Simulation summary

| Compound | Space group | System | expt. | Theory | Calculated direct band gap [eV] |
|---|---|---|---|---|---|
| 2H-SiC | P6$_{3}$mc, #186 | (0001) plane strained biaxially by +1% | unstrained SiC (3C, F-43m): smallest direct gap 6.0 eV (298 K) | GW (G0W0 from PBE) | 4.843 |